DFT results

Formula & Case & Theory & Effective coordination number around O & Mean bond distance of O to its bonded neighbours [Å] \\
\hline
Al-doped antipolar orthorhombic Pbca Hf$_{0.5}$Zr$_{0.5}$O$_{2}$ with 12.5% Al on the cation sites and 3.12% charge-compensating O vacancies on the O sites & epitaxially strained to the (111) plane of the polar phase at 0% biaxial strain, in its own lowest-energy orientation, single Hf$_{14}$Zr$_{14}$Al$_{4}$O$_{62}$ SQS & r2SCAN+rVV10 & 3.3 & 2.102 \\